Compound; Space group; Method; V/N [Å3/atom]
tetragonal Al₈Si₁₅As₉; P4̄m2, tetragonal; DFT-r2SCAN; 21.5
Mn2TiO6; Pnnm; r2SCAN+U; 9.7
ScTi3Mo2C6; R-3m; DFT-r2SCAN; 10.4
Ba10AgAuV6O24; P-3; r2SCAN+U; 18.2